Calculated properties

[r²SCAN] NbSbO4 (Pnna, no. 52): mass density = 5.58 g/cc, decomposition energy (negative if stable) = -30 meV/atom, E_coh per atom = 5.69 eV/atom; vs lab value: NbSbO4 (stibiocolumbite, Pna21): density 5.728 g/cm³ (calculated from X-ray cell)
[r²SCAN] Ru8Y3CsGe4Si2As2 (P4/mmm, no. 123): mass density = 7.39 g/cc, decomposition energy (negative if stable) = 10 meV/atom, E_coh per atom = 5.43 eV/atom, electronic density of states at the Fermi level N(EF) = 0.47 per eV per atom
[r2SCAN+rVV10] NaSiB3 (R-3m, no. 166): mass density = 2.37 g/cc, decomposition energy (negative if stable) = -59 meV/atom, E_coh per atom = 5.11 eV/atom
[r2SCAN+rVV10] Si3Se2S4 (Ibam, no. 72): mass density = 2.68 g/cc, decomposition energy (negative if stable) = 17 meV/atom, E_coh per atom = 4.21 eV/atom
[r²SCAN] AlZr2SiSe2 (P-4m2): mass density = 5.72 g/cc, decomposition energy (negative if stable) = 39 meV/atom, E_coh per atom = 5.24 eV/atom, electronic density of states at the Fermi level N(EF) = 0.18 per eV per atom
[r²SCAN] PbO (P4/nmm, no. 129): mass density = 8.74 g/cc, decomposition energy (negative if stable) = -196 meV/atom, E_coh per atom = 4.08 eV/atom; vs lab value: density 9.43 g/cm³ (tetragonal, after shock compression), cohesive energy 3.4214 eV per atom (red, 0 K)
[r2SCAN+rVV10] ordered Mg0.25Hg0.75Te (I-42m, no. 121): mass density = 6.86 g/cc, decomposition energy (negative if stable) = 13 meV/atom, E_coh per atom = 2.12 eV/atom
[r²SCAN] CoSc2As (Pmmn, no. 59): mass density = 4.84 g/cc, decomposition energy (negative if stable) = 113 meV/atom, E_coh per atom = 4.74 eV/atom, electronic density of states at the Fermi level N(EF) = 0.34 per eV per atom
[PBEsol] SnPtSr (P-62m, no. 189): mass density = 9.49 g/cc, decomposition energy (negative if stable) = 47 meV/atom, electronic density of states at the Fermi level N(EF) = 0.47 per eV per atom
[PBEsol] TiTe (P-6m2): mass density = 7.14 g/cc, decomposition energy (negative if stable) = 48 meV/atom, electronic density of states at the Fermi level N(EF) = 0.24 per eV per atom
[r²SCAN] Pt3Ge2 (Ibam, no. 72): mass density = 14.56 g/cc, decomposition energy (negative if stable) = 91 meV/atom, E_coh per atom = 5.31 eV/atom, electronic density of states at the Fermi level N(EF) = 0.40 per eV per atom
[r²SCAN] Hg3Re3Hf5 (I4mm, no. 107): mass density = 16.11 g/cc, E_coh per atom = 5.36 eV/atom, electronic density of states at the Fermi level N(EF) = 0.414 per eV per atom
[r²SCAN] ordered Hf1.5Ti0.5ON2 (Ibca, no. 73): mass density = 9.21 g/cc, decomposition energy (negative if stable) = 83 meV/atom, E_coh per atom = 7.21 eV/atom
[r²SCAN] Hf26O49Se3 (P1, no. 1): mass density = 9.94 g/cc, decomposition energy (negative if stable) = 43 meV/atom, E_coh per atom = 7.63 eV/atom
[r2SCAN+rVV10] galena (PbS): mass density = 7.56 g/cc, decomposition energy (negative if stable) = -355 meV/atom, E_coh per atom = 3.74 eV/atom; vs lab value: density 7.61 g/cm³ (298 K), cohesive energy 574.2 kJ/mol (298 K)
[r²SCAN] Sr8Hf3Ge5O24 (Pm-3m): mass density = 6.85 g/cc, E_coh per atom = 5.94 eV/atom